{"formula": "RbTi2CP", "sg": "P4mm, no. 99", "xc": "PET-OMAD-S (machine-learned potential)", "V/N [Å³/atom]": 22.6}
{"formula": "InGaAsSb", "sg": "Ima2, no. 46", "xc": "PET-OMAD-S (machine-learned potential)", "V/N [Å³/atom]": 28.4}
{"formula": "InGaAl5As7", "sg": "Cm, no. 8", "xc": "vdW-DF-C09", "me* [m_0]": 0.08}
{"formula": "HfZrTiN3", "sg": "P3m1, no. 156", "xc": "SevenNet-0 (machine-learned potential)", "V/N [Å³/atom]": 11.2}